Computed values

When a Zn atom (neighbours O at 1.94, 1.96 and 1.96 Å; nearest metal In at 2.77 Å; 2.12 Å from the defect) at an O vacancy (charge +1; the missing O was bonded to 2 In and 1 Zn; nearest metals In at 1.6 Å, Zn at 2.1 Å, In at 2.5 Å, In at 2.6 Å and Zn at 2.7 Å) in non-crystalline In-Zn oxide of metal composition In:Zn = 5:1 is calculated with DFT (r2SCAN) (remark: a learned potential made the glass; it may ionize in a larger cell; this form is never the stable one in HSE06), the s contribution to the local spin moment in the PAW sphere is 0.017 electrons, the p spin population ρ_p inside the atom's PAW sphere is 0.026 electrons and the d-orbital spin population in the atom's PAW sphere is 0.014 electrons.

When an In atom (neighbours O at 2.02, 2.12, 2.14 and 2.39 Å; nearest metal Zn at 2.93 Å; 1.66 Å from the defect) with the most spin in its sphere at an O vacancy (charge +1; the missing O was bonded to 2 In and 2 Zn; nearest metals In at 1.7 Å, In at 2.1 Å, Zn at 2.4 Å, Zn at 2.7 Å and Zn at 2.9 Å) in amorphous 5:1:6 indium-gallium-zinc oxide is calculated with LAK on r2SCAN geometries (remark: a learned potential made the glass; it may ionize in a larger cell; this form is never the stable one in HSE06), the s contribution to the local spin moment in the PAW sphere is 0.111 electrons, the p spin population ρ_p inside the atom's PAW sphere is 0.082 electrons and the d-orbital spin population in the atom's PAW sphere is 0.001 electrons.

We ran LAK on r2SCAN geometries on an O atom (neighbours Zn at 1.98 Å (which has 4 O), Zn at 1.99 Å (4 O), Zn at 2.13 Å (4 O), Zn at 2.15 Å (4 O); H at 2.27 Å; 2.27 Å from the defect) at interstitial H (charge 0; as H on metal; nearest metals Zn at 1.7 Å, Zn at 1.8 Å, Zn at 2.4 Å, Zn at 2.7 Å and Zn at 3.4 Å) in amorphous Ga-Zn oxide (Ga:Zn = 1:5) (remark: a learned potential made the glass; the structure isn't a minimum in HSE06; this form is never the stable one in HSE06) and found that its s contribution to the local spin moment in the PAW sphere is 0.005 electrons and its p spin population ρ_p inside the atom's PAW sphere is 0.121 electrons.

We ran LAK on r2SCAN geometries on a Ga atom (neighbours O at 1.83, 1.87, 1.89 and 1.96 Å; nearest metal Zn at 2.76 Å; 1.63 Å from the defect) at an O vacancy (charge +1; the missing O was bonded to 3 Ga; nearest metals Ga at 1.6 Å, Ga at 1.8 Å, Ga at 1.9 Å, Ga at 3.3 Å and Zn at 3.5 Å) in non-crystalline Ga-Zn oxide of metal composition Ga:Zn = 2:1 (remark: a learned potential made the glass; it may ionize in a larger cell; this form is never the stable one in HSE06) and found that its s contribution to the local spin moment in the PAW sphere is 0.023 electrons, its p spin population ρ_p inside the atom's PAW sphere is 0.023 electrons and its d-orbital spin population in the atom's PAW sphere is 0.008 electrons.

We ran HSE06 on r2SCAN geometries on an In atom (neighbours O at 2.09, 2.10, 2.11, 2.17 and 2.21 Å; nearest metal Zn at 2.93 Å; 4.61 Å from the defect) at interstitial H (charge 0; as H on metal; nearest metals Zn at 1.7 Å, Zn at 1.8 Å, Zn at 2.9 Å, Zn at 3.2 Å and Zn at 3.2 Å) in non-crystalline In-Zn oxide of metal composition In:Zn = 1:5 (remark: a learned potential made the glass; this form is never the stable one in HSE06) and found that its s contribution to the local spin moment in the PAW sphere is -0.002 electrons, its p spin population ρ_p inside the atom's PAW sphere is 0.001 electrons and its d-orbital spin population in the atom's PAW sphere is 0.002 electrons.

We ran HSE06 on r2SCAN geometries on a Zn atom (neighbours O at 1.91, 1.91 and 2.00 Å; nearest metal Zn at 2.80 Å; 4.52 Å from the defect) at an O vacancy (charge +1; the missing O was bonded to 2 Ga and 1 Zn; nearest metals Ga at 1.9 Å, Zn at 1.9 Å, Ga at 2.5 Å, Zn at 3.0 Å and Ga at 3.4 Å) in non-crystalline Ga-Zn oxide of metal composition Ga:Zn = 1:1 (remark: a learned potential made the glass; this form is never the stable one in HSE06) and found that its s contribution to the local spin moment in the PAW sphere is 0.002 electrons, its p spin population ρ_p inside the atom's PAW sphere is 0.001 electrons and its d-orbital spin population in the atom's PAW sphere is 0.001 electrons.

When an In atom (neighbours O at 2.07, 2.07, 2.16, 2.19 and 2.37 Å; nearest metal In at 3.32 Å; 2.62 Å from the defect) at an O vacancy (charge +1; the missing O was bonded to 4 In; nearest metals In at 2.1 Å, In at 2.2 Å, In at 2.6 Å, In at 2.6 Å and In at 3.7 Å) in amorphous 3:1:1 indium-gallium-zinc oxide is calculated with HSE06 on r2SCAN geometries (remark: a learned potential made the glass; the structure isn't a minimum in HSE06; it may ionize in a larger cell; this form is never the stable one in HSE06), the s contribution to the local spin moment in the PAW sphere is 0.005 electrons, the p spin population ρ_p inside the atom's PAW sphere is 0.001 electrons and the d-orbital spin population in the atom's PAW sphere is 0.001 electrons.

When an H atom (neighbours Zn at 1.67 Å (which has 4 O), Zn at 1.72 Å (4 O); nearest O at 2.24 and 2.48 Å) with the most spin in its sphere at interstitial H (charge 0; as H on metal; nearest metals Zn at 1.7 Å, Zn at 1.7 Å, Ga at 3.0 Å, Zn at 3.3 Å and In at 3.4 Å) in low-density amorphous InGaZnO₄ (5.53 g/cm³) is calculated with LAK on r2SCAN geometries (remark: a learned potential made the glass; the structure isn't a minimum in HSE06; this form is never the stable one in HSE06), the s contribution to the local spin moment in the PAW sphere is 0.152 electrons.

We ran DFT (r2SCAN) on a Ga atom (neighbours O at 1.88, 1.91, 1.96 and 2.04 Å; H at 1.71 Å; nearest metal Ga at 2.89 Å; 1.71 Å from the defect) at an O vacancy holding one H (charge 0; as H on metal; the missing O was bonded to 3 Ga; nearest metals Ga at 1.7 Å, Ga at 1.9 Å, Ga at 2.1 Å, Ga at 3.4 Å and Ga at 3.5 Å) in non-crystalline Ga-Zn oxide of metal composition Ga:Zn = 5:1 (remark: a learned potential made the glass; it may ionize in a larger cell; this form is never the stable one in HSE06) and found that its s contribution to the local spin moment in the PAW sphere is 0.038 electrons, its p spin population ρ_p inside the atom's PAW sphere is 0.047 electrons and its d-orbital spin population in the atom's PAW sphere is 0.011 electrons.

We ran HSE06 on r2SCAN geometries on an O atom (neighbours Ga at 1.84 Å (which has 3 O), Ga at 1.91 Å (5 O), Ga at 1.92 Å (4 O); 2.51 Å from the defect) at an O vacancy (charge +1; the missing O was bonded to 3 Ga; nearest metals Ga at 1.7 Å, Ga at 1.9 Å, Ga at 2.1 Å, Ga at 3.0 Å and Ga at 3.5 Å) in Ga₂O₃ (amorphous) (remark: a learned potential made the glass; this form is never the stable one in HSE06) and found that its s contribution to the local spin moment in the PAW sphere is 0.007 electrons and its p spin population ρ_p inside the atom's PAW sphere is 0.044 electrons.

We ran LAK on r2SCAN geometries on a Ga atom (neighbours O at 1.80, 1.85 and 1.89 Å; nearest metal Zn at 2.73 Å; 2.25 Å from the defect) with the most spin in its sphere at an O vacancy holding one H (charge 0; as H on metal; the missing O was bonded to 2 In, 1 Ga and 1 Zn; nearest metals Zn at 2.1 Å, In at 2.2 Å, In at 2.2 Å, Ga at 2.2 Å and Zn at 3.4 Å) in amorphous 2:1:3 indium-gallium-zinc oxide (remark: a learned potential made the glass; this form is never the stable one in HSE06) and found that its s contribution to the local spin moment in the PAW sphere is 0.054 electrons, its p spin population ρ_p inside the atom's PAW sphere is 0.089 electrons and its d-orbital spin population in the atom's PAW sphere is 0.009 electrons.

We ran DFT (r2SCAN) on an In atom (neighbours O at 2.05, 2.12, 2.14, 2.19, 2.42 and 2.52 Å; nearest metal Ga at 2.95 Å; 4.65 Å from the defect) at an O vacancy (charge +1; the missing O was bonded to 3 Ga; nearest metals Ga at 1.7 Å, Ga at 1.8 Å, Ga at 2.3 Å, Ga at 2.7 Å and Ga at 3.4 Å) in non-crystalline In-Ga oxide of metal composition In:Ga = 1:5 (remark: a learned potential made the glass; the structure isn't a minimum in HSE06; this form is never the stable one in HSE06) and found that its s contribution to the local spin moment in the PAW sphere is 0.002 electrons, its p spin population ρ_p inside the atom's PAW sphere is 0.003 electrons and its d-orbital spin population in the atom's PAW sphere is 0.002 electrons.

We ran HSE06 on r2SCAN geometries on an In atom (neighbours O at 2.12, 2.12, 2.18, 2.19 and 2.23 Å; nearest metal Ga at 3.30 Å; 5.07 Å from the defect) at an O vacancy (charge +1; the missing O was bonded to 4 In; nearest metals In at 2.0 Å, In at 2.2 Å, In at 2.3 Å, In at 3.0 Å and Ga at 3.2 Å) in non-crystalline In-Ga oxide of metal composition In:Ga = 3:1 (remark: a learned potential made the glass; it may ionize in a larger cell; this form is never the stable one in HSE06) and found that its s contribution to the local spin moment in the PAW sphere is 0.005 electrons, its p spin population ρ_p inside the atom's PAW sphere is 0.000 electrons and its d-orbital spin population in the atom's PAW sphere is 0.000 electrons.

When an In atom (neighbours O at 2.08, 2.14, 2.14, 2.16 and 2.19 Å; nearest metal Zn at 3.17 Å; 5.1 Å from the defect) at an O vacancy (charge +1; the missing O was bonded to 1 In, 1 Ga and 2 Zn; nearest metals Ga at 1.9 Å, Zn at 2.0 Å, Zn at 2.3 Å, In at 2.8 Å and Ga at 3.5 Å) in amorphous 1:3:6 indium-gallium-zinc oxide is calculated with DFT (r2SCAN) (remark: a learned potential made the glass; this form is never the stable one in HSE06), the s contribution to the local spin moment in the PAW sphere is 0.003 electrons, the p spin population ρ_p inside the atom's PAW sphere is 0.002 electrons and the d-orbital spin population in the atom's PAW sphere is 0.000 electrons.

When an In atom (neighbours O at 2.06, 2.07, 2.07, 2.24 and 2.36 Å; nearest metal Ga at 3.05 Å; 3.46 Å from the defect) at an O vacancy (charge +1; the missing O was bonded to 1 In, 1 Ga and 1 Zn; nearest metals Ga at 1.7 Å, Zn at 2.0 Å, In at 2.5 Å, Ga at 3.1 Å and In at 3.5 Å) in amorphous In-Ga-Zn oxide (In:Ga:Zn = 1:3:2) is calculated with LAK on r2SCAN geometries (remark: a learned potential made the glass; this form is never the stable one in HSE06), the s contribution to the local spin moment in the PAW sphere is -0.002 electrons, the p spin population ρ_p inside the atom's PAW sphere is -0.003 electrons and the d-orbital spin population in the atom's PAW sphere is 0.000 electrons.

We ran DFT (r2SCAN) on an In atom (neighbours O at 2.04, 2.08, 2.10, 2.11 and 2.25 Å; nearest metal Zn at 3.11 Å; 5.04 Å from the defect) at an O vacancy (charge +1; the missing O was bonded to 1 In, 1 Ga and 1 Zn; nearest metals Ga at 1.9 Å, Zn at 2.4 Å, In at 2.5 Å, Zn at 2.9 Å and In at 3.5 Å) in amorphous 4:2:3 indium-gallium-zinc oxide (remark: a learned potential made the glass; it may ionize in a larger cell; this form is never the stable one in HSE06) and found that its s contribution to the local spin moment in the PAW sphere is 0.004 electrons, its p spin population ρ_p inside the atom's PAW sphere is 0.002 electrons and its d-orbital spin population in the atom's PAW sphere is 0.001 electrons.

We ran LAK on r2SCAN geometries on an O atom (neighbours Ga at 1.87 Å (which has 4 O), Zn at 1.98 Å (4 O), Zn at 2.03 Å (4 O), Zn at 2.15 Å (4 O); 2.49 Å from the defect) at interstitial H (charge 0; as H on metal; nearest metals Zn at 1.7 Å, Zn at 1.9 Å, Zn at 2.9 Å, Zn at 3.0 Å and Ga at 3.1 Å) in non-crystalline Ga-Zn oxide of metal composition Ga:Zn = 1:2 (remark: a learned potential made the glass; this form is never the stable one in HSE06) and found that its s contribution to the local spin moment in the PAW sphere is 0.005 electrons and its p spin population ρ_p inside the atom's PAW sphere is 0.095 electrons.

When a Zn atom (neighbours O at 1.97, 1.98, 2.03 and 2.11 Å; nearest metal Zn at 2.90 Å; 3.22 Å from the defect) at interstitial H (charge 0; as H on metal; nearest metals Zn at 1.8 Å, Zn at 1.8 Å, In at 3.0 Å, In at 3.1 Å and Zn at 3.2 Å) in amorphous In-Zn oxide (In:Zn = 1:2) is calculated with DFT (r2SCAN) (remark: a learned potential made the glass; the structure isn't a minimum in HSE06; this form is never the stable one in HSE06), the s contribution to the local spin moment in the PAW sphere is -0.002 electrons, the p spin population ρ_p inside the atom's PAW sphere is -0.001 electrons and the d-orbital spin population in the atom's PAW sphere is 0.004 electrons.

When an In atom (neighbours O at 2.03, 2.05, 2.13 and 2.17 Å; nearest metal Ga at 3.29 Å; 4.56 Å from the defect) at an O vacancy holding two H (charge +1; as H2; the missing O was bonded to 3 Ga; nearest metals Ga at 1.8 Å, Ga at 2.2 Å, Ga at 2.3 Å, Ga at 3.3 Å and In at 3.4 Å) in amorphous In-Ga oxide (In:Ga = 1:1) is calculated with HSE06 on r2SCAN geometries (remark: a learned potential made the glass; it may ionize in a larger cell; this form is never the stable one in HSE06), the s contribution to the local spin moment in the PAW sphere is 0.002 electrons, the p spin population ρ_p inside the atom's PAW sphere is 0.000 electrons and the d-orbital spin population in the atom's PAW sphere is 0.000 electrons.

We ran HSE06 on r2SCAN geometries on an In atom (neighbours O at 2.11, 2.21, 2.22, 2.51 and 2.60 Å; nearest metal Zn at 3.08 Å; 1.88 Å from the defect) with the most spin in its sphere at an O vacancy (charge +1; the missing O was bonded to 4 In; nearest metals In at 1.9 Å, In at 2.2 Å, In at 2.7 Å, In at 2.7 Å and Zn at 3.1 Å) in amorphous In-Zn oxide (In:Zn = 1:1) (remark: a learned potential made the glass; it may ionize in a larger cell; this form is never the stable one in HSE06) and found that its s contribution to the local spin moment in the PAW sphere is 0.139 electrons, its p spin population ρ_p inside the atom's PAW sphere is 0.052 electrons and its d-orbital spin population in the atom's PAW sphere is 0.005 electrons.

We ran DFT (r2SCAN) on an O atom (neighbours Ga at 1.79 Å (which has 3 O), Zn at 2.01 Å (4 O), In at 2.16 Å (6 O); 3.21 Å from the defect) at an O vacancy (charge +1; the missing O was bonded to 2 In, 1 Ga and 1 Zn; nearest metals Ga at 2.1 Å, In at 2.2 Å, In at 2.5 Å, Zn at 2.5 Å and In at 3.5 Å) in amorphous 5:1:3 indium-gallium-zinc oxide (remark: a learned potential made the glass; the structure isn't a minimum in HSE06; it may ionize in a larger cell; this form is never the stable one in HSE06) and found that its s contribution to the local spin moment in the PAW sphere is 0.003 electrons and its p spin population ρ_p inside the atom's PAW sphere is 0.036 electrons.

When an O atom (neighbours Ga at 1.84 Å (which has 4 O), Zn at 1.86 Å (3 O), In at 2.14 Å (5 O); 2.74 Å from the defect) at an O vacancy (charge +1; the missing O was bonded to 1 In and 3 Zn; nearest metals Zn at 1.7 Å, Zn at 1.7 Å, Zn at 1.9 Å, In at 2.4 Å and Ga at 3.6 Å) in amorphous 1:1:4 indium-gallium-zinc oxide is calculated with LAK on r2SCAN geometries (remark: a learned potential made the glass; this form is never the stable one in HSE06), the s contribution to the local spin moment in the PAW sphere is 0.004 electrons and the p spin population ρ_p inside the atom's PAW sphere is 0.050 electrons.

We ran HSE06 on r2SCAN geometries on a Zn atom (neighbours O at 1.91, 1.92 and 2.01 Å; nearest metal Zn at 3.01 Å; 2.0 Å from the defect) at an O vacancy (charge +1; the missing O was bonded to 1 In and 3 Zn; nearest metals Zn at 1.8 Å, Zn at 2.0 Å, Zn at 2.4 Å, In at 2.6 Å and Zn at 3.1 Å) in non-crystalline In-Zn oxide of metal composition In:Zn = 1:3 (remark: a learned potential made the glass; it may ionize in a larger cell; this form is never the stable one in HSE06) and found that its s contribution to the local spin moment in the PAW sphere is 0.034 electrons, its p spin population ρ_p inside the atom's PAW sphere is 0.038 electrons and its d-orbital spin population in the atom's PAW sphere is 0.007 electrons.

When an O atom (neighbours Ga at 1.96 Å (which has 4 O), Ga at 2.00 Å (5 O), Zn at 2.01 Å (4 O), In at 2.31 Å (6 O); 2.58 Å from the defect) at interstitial H (charge 0; as H on metal; nearest metals Zn at 1.9 Å, Zn at 1.9 Å, In at 2.8 Å, In at 3.0 Å and Ga at 3.2 Å) in amorphous In-Ga-Zn oxide (In:Ga:Zn = 2:3:1) is calculated with HSE06 on r2SCAN geometries (remark: a learned potential made the glass; this form is never the stable one in HSE06), the s contribution to the local spin moment in the PAW sphere is 0.004 electrons and the p spin population ρ_p inside the atom's PAW sphere is 0.073 electrons.